We ran harmonic transition-state theory on rev-vdW-DF2 on the reaction HF* → F* + H* on Mo(110) precovered with 10.7 F per nm² (1.12 nm² cell) (remark: this method missed its lab check on clean surfaces' barriers; the layer rearranges into a higher form than its reference, and a lower one may exist; the layer has a lower arrangement that the search missed) and found that its log10 of the backward rate constant in s⁻¹ (300 °C, per site at unit coverages) is -0.3.
We ran harmonic transition-state theory on RPBE//rev-vdW-DF2 on the dissociation step *RuCl₂(CO)₂ → *RuCl₂(CO) + *CO on Cl/Ru(0001) with 5.9 Cl atoms per nm² already on the surface (cell cross-section 1.02 nm^2) (remark: an adsorbed state may be short-lived; the barrier may be too high, as the path starts above the reactants' lowest state; the saddle has no imaginary mode on a rigid slab; the barrier may be too low, as DFT didn't follow the whole path; an earlier saddle may be higher) and found that its log10 of the backward rate constant in s⁻¹ (300 °C, per site at unit coverages) is -5.0.
When the conversion of adsorbed MoO₂Cl₂ and adsorbed SiI₃ into adsorbed MoO₂Cl and adsorbed SiClI₃ on Si-terminated tetragonal MoSi₂(112) is calculated with harmonic transition-state theory on optB88-vdW//rev-vdW-DF2 (remark: the same calculation in rev-vdW-DF2 missed its lab check on barriers; the surface itself rearranges; an adsorbate has partly split; close to its periodic image, so may depend on the cell's size; only an estimate, as no saddle converged), the log10 of the backward rate constant in s⁻¹ (300 °C, per site at unit coverages) is -4.1.